a collision-limit estimate on PBE0-D3(BJ) gives the gas-phase reaction [GeCl2]2 → 2 GeCl2 (remark: not checked against measurements) an upper-limit estimate of log10(k_∞ / s⁻¹) at T = 200 °C of 9.4, an upper-limit estimate of log10(k_∞ / s⁻¹) at T = 300 °C of 10.9 and an upper-limit estimate of log10(k_∞ / s⁻¹) at T = 400 °C of 12.0.

r²SCAN predicts that an H atom (neighbours Zn at 1.62 Å (which has 3 O), Ga at 1.68 Å (4 O); nearest O at 2.46 and 2.48 Å) at interstitial H (charge -1; as H on metal; nearest metals Zn at 1.6 Å, Ga at 1.7 Å, Zn at 3.0 Å, Zn at 3.2 Å and Ga at 3.3 Å) in amorphous InGaZnO4 (remark: such values missed their lab check, which had only other elements; a learned potential made the glass; usually not the lowest form at this charge) has a NQCC C_Q for ²H of 0.079 MHz and an asymmetry η_Q of the quadrupole coupling tensor of 0.38.

r2SCAN+rVV10 predicts that polar orthorhombic (Pca21) Hf0.5Zr0.5O2 with Sc on 6.25% of the cation sites, compensating vacancies on 1.56% of the O sites and uncompensated vacancies on 3.12% of the O sites (stress-free, one quasi-random Hf15Zr15Sc2O61 cell) has a mean Z* of Sc of 4.04 e, a mean Z* of Hf of 5.18 e, a mean Z* of Zr of 5.15 e and a mean Z* of O of -2.67 e.

transition-state theory on r2SCAN+rVV10 gives RuO4 adsorbed on a full inhibitor layer of trichloro(propyl)silane (bound by Si(nPr)Cl3 → SiC3H7Cl* + 2 Cl*; 1.3 per nm²) on bare Ru(0001) (1.57 nm² cell) (remark: not checked against measurements; with estimated vibrations) an Arrhenius activation energy of molecular desorption at 250 °C of 4.68 eV, a log10 of the pre-exponential for desorption of the adsorbed molecule without reaction, in s⁻¹, at 250 °C of 17.7, a log10 of the molecular desorption rate constant in s⁻¹ at 150 °C of -38.0, a log10 of the molecular desorption rate constant in s⁻¹ at 250 °C of -27.4 and a log10 of the molecular desorption rate constant in s⁻¹ at 350 °C of -20.1.

ωB97X-D3(BJ) gives gaseous ZnMe(GeH3) (name: (germyl)(methyl)zinc) a distance between the zinc and carbon atoms of 1.950 Å, a distance between the zinc and germanium atoms of 2.387 Å and a C-Zn-Ge bond angle of 180 degrees.

r2SCAN+rVV10 predicts that polar orthorhombic (Pca21) ZrO2 with Sc on 6.25% of the cation sites and compensating vacancies on 1.56% of the O sites ((111) film at -1% biaxial strain, one quasi-random Zr30Sc2O63 cell, uniform polarization reversal with the polar and spacer layers swapping roles) has a V/N_cation at the transition state of 33.56 Å³ and a calculated energy band gap (at the transition state) of 4.20 eV.

r²SCAN predicts that an N vacancy near the interface of SiO2 on Si3N4 (4.6 Å into the amorphous Si3N4 from interface 1, at a site bonded to 3 Si, Fermi level at the VBM of amorphous Si3N4, against N2 molecules) (remark: one site in one model; not checked against measurements) has an E_f (q = 0) of 3.66 eV, an E_f (q = -1) of 6.22 eV and an E_f (q = -2) of 9.23 eV.

rev-vdW-DF2//r2SCAN+rVV10 gives the etch step *AlCl + HCl(g) → *AlCl-Cl + H (on 1 N) (HCl splitting its H-Cl bond; once the site has reacted with 1 HCl) on adsorbate-free AlN(10-10) (simulation box with 0.93 nm² in-plane area) (remark: not checked against measurements; a barrierless path may exist; a higher saddle may lie on the way; other bonds change too; the product isn't quite the equation's; the saddle covers only a later part of the step; the saddle covers only part of the step) a reverse activation energy of 0.03 eV.

PBEsol ΔSCF on r2SCAN+rVV10 geometries gives an O atom (bonded to Mo) of intact adsorbed MoO2Cl2 on clean monoclinic HfO2(-111) surface (θ = 0.76 nm⁻²) (remark: its lab check passed, but had no case like this) an O 1s core-level binding energy (CLBE, from the surface's pre-adsorption vacuum level, aligned to one measured peak) of 536.22 eV and an oxygen 1s core-electron binding energy shift (ΔCEBE) from the same level in the substrate of 0.57 eV.

r2SCAN+rVV10 gives the reaction HBr(g) → HBr(surface, split or whole) on initially bare α-quartz SiO2(0001), closed by siloxane bridges, after adsorbing 0.7 HBr per nm² (1.44 nm² cell) (remark: not checked against measurements; a rebuilt layer, which a real surface needn't reach) a mean differential reaction energy over the range from zero to this coverage of -0.77 eV.

harmonic transition-state theory on rev-vdW-DF2 gives CHNH(ads) → HCN(ads) + H(ads) on hexagonal MoSi2(10-11) (Si termination) (remark: this method missed its lab check on barriers) a log10(k_1/s⁻¹), forward step, T = 200 °C of 1.3, a log10(k_1/s⁻¹), forward step, T = 300 °C of 3.4, a log10(k_1/s⁻¹), forward step, T = 400 °C of 4.9 and a base-10 logarithm of the per-site reverse rate constant in s⁻¹ at 300 °C and unit coverages of 2.7.

PBEsol ΔSCF on r2SCAN+rVV10 geometries gives a surface Si atom (bonded to H and 2 Si, and to O of the adsorbate; 0.1 Å above the adsorbate-free surface's top heavy atom) beside reacted CO2 (inserted into a surface Si-Si bond) on H-terminated Si(100)-(2×1) (one H per dimer atom) (θ = 0.85 nm⁻²) (remark: other products may be lower) a Si 2p3/2 core-level binding energy (CLBE, from the surface's pre-adsorption vacuum level, aligned to one measured peak) of 105.11 eV and a silicon 2p3/2 core-electron binding energy shift (ΔCEBE) from the same level in the substrate of 1.12 eV.

CCSD(T)//ωB97X-D3(BJ) predicts that the gas-phase dissociative ionization e⁻ + BH2(NMe3) → BH2⁺ + NMe3 + 2 e⁻ (remark: not checked against measurements) has a thermochemical threshold at 0 K of 9.93 eV.

r2SCAN-D4//ωB97X-D3(BJ) gives the gas-phase ion-pair formation e⁻ + Zr(NEt2) → Zr⁻ + NEt2⁺ (rearranged) + e⁻ (remark: not checked against measurements; a ground state's spin is unsure; an atom's spin-orbit lowering may be too small) a thermochemical threshold at 0 K of 7.95 eV.

HSE06 on r2SCAN geometries gives Ta-doped InGaZnO4 (R3m, 11.1% of Ga sites substituted, 1.4×10²¹ cm⁻³) (layered Ga/Zn ordering, periodically repeated neutral impurities, r2SCAN lattice of the pure host crystal, spin-orbit coupling not included) (remark: not checked against measurements) a rigid-band E_F − E_CBM of the pure host at equal electron concentration of 1.896 eV and a density of states at E_F with the host bands unperturbed and E_F shifted to give the same electron concentration of 3e+21 per eV per cm³.

ωB97M-V//ωB97X-D3(BJ) predicts that Ru–C2H4 bond cleavage in gas-phase Ru(C2H4) (remark: not checked against measurements; an atom's spin-orbit lowering may be too small) has a dissociation energy at 0 K of 1.55 eV.

PBE0-D3(BJ) gives the gas-phase reaction TiBr3 → TiBr2 + Br a bond dissociation enthalpy, ΔH_298 of 362.9 kJ mol⁻¹ and a reaction entropy change at 298 K, 1 bar of 133 J/(mol K).

rev-vdW-DF2 gives the Si-terminated ZrSi2(021) surface with one Si atom at 5.3 Å depth replaced by Ru (axes c < a < b, Ru relaxes off the site) (remark: this method missed its lab check on pure metals) a Ru_Si defect formation energy with chemical potentials from solid Ru and solid Si of 1.22 eV.

ωB97X-D3(BJ) predicts that the gas-phase ligand exchange Pt(CH3)2(CO)2 + SiH2Cl2 → Pt(CH3)Cl(CO)2 + SiH2ClCH3 has a distance between the newly bonded Pt and Cl atoms in the first product of 2.30 Å, a Mayer bond index for the Pt-Cl bond formed in the first product of 0.77, a net atomic charge of Pt in the first product by Hirshfeld partitioning of 0.30 e, a distance between the newly bonded Si and C atoms in the second product of 1.86 Å, a Si-C Mayer BO (bond formed, product 2) of 1.13 and a Hirshfeld atomic charge of Si in the second reaction product of 0.35 e.

LDA on r2SCAN+rVV10 geometries predicts that a zero-bias junction of FE Hf0.5Zr0.5O2(001) (Pca2_1) with Ti-terminated TiN(111) on both sides (t = 8 cation layers, ordered alloy, B1 TiN strain-matched to the film, abrupt monodomain model, P = 0 for cubic fluorite, 1/2 excess O per outermost cation at the top interface, P pointing from top to bottom) (remark: not checked against measurements; the film became distorted at an interface; the reference film became distorted at an interface) has a ΔΦ_Bn (top interface, vs. stoichiometric interface) of -0.13 eV.

harmonic transition-state theory on optB88-vdW//rev-vdW-DF2 predicts that the surface reaction RhCl(PF3)2(ads) + Al(ads) → Rh(PF3)2(ads) + AlCl(ads) on Rh(111) (remark: the same calculation in rev-vdW-DF2 missed its lab check on barriers) has a base-10 logarithm of the per-site forward rate constant in s⁻¹ at 200 °C and unit coverages of 13.0, a base-10 logarithm of the per-site forward rate constant in s⁻¹ at 300 °C and unit coverages of 13.1 and a base-10 logarithm of the per-site forward rate constant in s⁻¹ at 400 °C and unit coverages of 13.1.

HSE predicts that a Si dangling bond (backed by two Si and one O) near the interface of Al2O3/SiO2 on Si(001) (0.5 Å into the Si from interface 4, the lower (001) face of Si against SiO2) (remark: one site in one model) has a total spin magnetization in charge state +1 of 0.00 μB, a minimum bond length at the Si atom (Si–O bond), charge state +1 of 1.609 Å and a Q(Si) from IAO analysis, charge state +1 of 0.86 e.

HSE predicts that orthorhombic (oIII, Pca2_1) ZrO2 with 3.12% of its oxygen sites left vacant without charge compensation (σ = 0, Zr32O62 simulation cell, monodomain, direction 1 = longest axis, direction 3 = +P defined from the fluorite structure) (remark: not checked against measurements) has a d33 of -3.0 pm/V, a d31 of -3.3 pm/V, a d32 of -2.4 pm/V, a d15 of -3.4 pm/V, a d24 of 7.2 pm/V and a d33,f of a substrate-clamped film along the c axis of -4.70 pm/V.

HSE06 on r2SCAN geometries gives an In atom (bonded to 5 O; 3.51 Å from the defect) at interstitial H (charge -1; as H on metal; nearest metals In at 1.8 Å, In at 1.9 Å, Ga at 2.8 Å, In at 3.4 Å and Ga at 3.5 Å) in a-InGaZnO (In:Ga:Zn = 2:1:1) (remark: such values missed their lab check, which had only other elements; a learned potential made the glass; usually not the lowest form at this charge) a ¹¹⁵In quadrupolar coupling constant C_Q of -301 MHz.